CrF3 in R-3c by r2SCAN+rVV10 -> calculated direct band gap 3.05 eV
PdP<sub>4</sub> in No. 14 by PBEsol, at 300 K with vibrations -> finite-temperature volume V at 300 K (DFT-PBEsol, vibrations included) 16.52 Å³/atom
SiB<sub>2</sub>N<sub>3</sub> in No. 44 by r2SCAN, static, by perturbation theory -> static powder SHG coefficient 8.60 pm/V, static SHG coefficient d for parallel polarizations in the optimal direction 12.80 pm/V
TlOBr in No. 166 by r2SCAN+rVV10, averaged at 300 K -> mean hole effective mass m<sub>h</sub>* 3.523 m₀